Calculated properties

Within PBE, 8H-ZnS (#186) (ε_biax = -0.5% in the (10-10) plane) is found to have a conduction-band effective mass of 0.17 m₀. Experimentally, unstrained ZnS (hexagonal (C6v)) has an electron mass of 0.28 m_e (single crystal). ordered GeS0.25Se0.75 (#6) (ε_biax = +2.4% in the (001) plane) was studied in LDA, where its conduction-band effective mass equals 0.26 m₀. Within PBEsol, ScYAl2O6 (P4/mmm) is found to have a conduction-band effective mass of 0.67 m₀. Sr3SSe2 (#187) was studied in PBE, where its conduction-band effective mass equals 0.62 m₀.